First-principles data

[r²SCAN] RuCo3Y2 in P6_3/mmc: nearest neighbours (Co–Co) = 2.46 Å, nearest neighbours (Co–Ru) = 2.68 Å, nearest neighbours (Y–Ru) = 2.94 Å
[r²SCAN] CrNb3B7 in Cmcm: field gradient Vzz (Cr) = -1.82 ×10²¹ V/m², field gradient's asymmetry (Cr) = 0.03, quadrupole coupling size (Cr) = 6.59 MHz, highest NQR line (Cr) = 3.30 MHz
[r²SCAN] GdPtCrO6 in P-31c: theoretical whole band gap of the insulating spin = 2.10 eV
[r²SCAN] Co3Si in Fm-3m: elastic constant (C11) = 302 GPa, elastic constant (C12) = 187 GPa, elastic constant (C44) = 149 GPa
[r²SCAN] Ba(ClO3)2·H2O in C2/c: mean Bader basin volume (Ba) = 23.8 Å³, mean Bader basin volume (H) = 2.1 Å³, mean Bader basin volume (Cl) = 12.0 Å³, mean Bader basin volume (O) = 15.9 Å³
[r²SCAN] Cu2SnSiAs4 in I-4: interband ε2 (3 eV) = 8.6, interband ε2 (5 eV) = 9.6
[r²SCAN+rVV10] Hf2AsSe6 in C2/m: nearest neighbours (As–Se) = 2.64 Å, nearest neighbours (Hf–Se) = 2.64 Å
[GW (G0W0@r²SCAN)] ScF3 in P6/mmm: theoretical band gap = 11.68 eV
[r²SCAN+U+rVV10] Cr3SeI6Br in P3m1: mean spins with what they induce (Cr) = 3 μB
[r²SCAN+rVV10] C12H12Br2CuN2O3 in P-1: energy above hull = 309 meV/atom, cohesive energy = 4.74 eV/atom, density = 2.35 g/cm³
[r²SCAN] Ru3HfC in Pm-3m: states at Fermi level with spin-orbit coupling = 0.26 per eV per atom, cohesive energy with spin-orbit coupling = 6.78 eV/atom
[r²SCAN] TaYCa2N4 in P2/m: bulk modulus = 168 GPa
[r²SCAN+rVV10] NpTl2GeS4 in P2/m: energy above hull = 78 meV/atom, cohesive energy = 4.17 eV/atom, density = 6.98 g/cm³, formation energy with spin-orbit coupling = -0.881 eV/atom
[HSE] K2Co(H2P2O7)2·2H2O in P-1: theoretical least direct gap = 5.14 eV
[r²SCAN] RuMgLaSrO6 in Pc: quadrupole coupling size (La) = 47.8 MHz, highest NQR line (La) = 10.0 MHz, field gradient Vzz (Mg) = 0.10 ×10²¹ V/m², field gradient's asymmetry (Mg) = 0.33, quadrupole coupling size (Mg) = 0.480 MHz, highest NQR line (Mg) = 0.141 MHz
[r²SCAN] Hf6RhIr5 in C2/m: absorption of a small sphere in water (400 to 700 nm) = 13 μm²/μm³, absorption of a small sphere in water (700 to 1350 nm) = 4.8 μm²/μm³